Calculated properties

When the neutral Ni(Cr) defect in CrNi3 [P6_3/mmc] (24-atom cell) is calculated with r2SCAN, the average outward displacement of the defect's nearest neighbors is -0.009 Å and the maximum change in position of a host atom is 0.022 Å.
We ran r2SCAN on the neutral v(Nb) defect in NbAuAl [P6_3/mmc] (36-atom cell) and found that its average outward displacement of the defect's nearest neighbors is -0.041 Å and its maximum change in position of a host atom is 0.185 Å.
We ran r2SCAN on the neutral Co(Ti) defect (next to 1 Co, 5 Cu and 8 Ti) in Ti4RuCoCu2 [P4mm] (32-atom cell) and found that its average outward displacement of the defect's nearest neighbors is -0.052 Å and its maximum change in position of a host atom is 0.178 Å.
We ran r2SCAN on the neutral v(Hf) defect in ScHf2Co4Si4 [C2/m] (33-atom cell) and found that its average outward displacement of the defect's nearest neighbors is -0.045 Å and its maximum change in position of a host atom is 0.196 Å.
We ran PBEsol on the neutral v(Mn) defect (site 1 of 3) in Mn3Co [I4/mmm] (32-atom cell) (remark: doubtful) and found that its average outward displacement of the defect's nearest neighbors is -0.016 Å and its maximum change in position of a host atom is 0.046 Å.
When the neutral Nb(Ti) defect in Ti3Nb2Ge3 [P6_3/mcm] (32-atom cell) is calculated with r2SCAN, the average outward displacement of the defect's nearest neighbors is 0.023 Å and the maximum change in position of a host atom is 0.040 Å.
We ran r2SCAN on the neutral v(Cu) defect (site 3 of 3) in Sr2Cu4AsSb3 [P-4m2] (30-atom cell) and found that its average outward displacement of the defect's nearest neighbors is -0.028 Å and its maximum change in position of a host atom is 0.174 Å.
We ran r2SCAN on the neutral v(Rh) defect in FeRh2Pt [P4/mmm] (32-atom cell) and found that its average outward displacement of the defect's nearest neighbors is -0.027 Å and its maximum change in position of a host atom is 0.047 Å.